Simulation summary

Sn_Ta substitutional defect in amorphous Ni50Ta50 (mean over sites) was studied in r2SCAN (remark: not checked against measurements; a learned potential made the glass; only 2 sites gave a value; sites were chosen for an easy hop of the host's atom), where its binding energy to a neighbouring Ta vacancy (positive if they attract) equals 0.56 eV and its barrier to hop into a neighbouring Ta vacancy equals 0.26 eV. Li on Ta's site in amorphous Ru37Ta37N26 (mean over sites) was studied in RPBE on r2SCAN geometries (remark: not checked against measurements; a learned potential made the glass; only 2 sites gave a value; sites were chosen for an easy hop of the host's atom), where its binding energy to a neighbouring Ta vacancy (positive if they attract) equals -0.18 eV. Ga_Ta substitutional defect in amorphous Ta50Si20N30 (mean over sites) was studied in PBEsol on r2SCAN geometries (remark: not checked against measurements; a learned potential made the glass; sites were chosen for an easy hop of the host's atom), where its binding energy to a neighbouring Ta vacancy (positive if they attract) equals 0.10 eV. Pt_Ta substitutional defect in amorphous Ru37Ta37N26 (mean over sites) was studied in RPBE on r2SCAN geometries (remark: not checked against measurements; a learned potential made the glass; only 2 sites gave a value; sites were chosen for an easy hop of the host's atom), where its binding energy to a neighbouring Ta vacancy (positive if they attract) equals -0.19 eV, its barrier to hop into a neighbouring Ta vacancy equals 0.67 eV and its activation energy of the vacancy hop relative to Ta's own (barrier difference less binding) equals -0.64 eV.